First-principles data

- Ti3MoGe2 (P-3m1): PET-OMat-S (machine-learned potential) lowest optical-branch frequency at the BZ center (negative for an imaginary mode) 109.5 cm^-1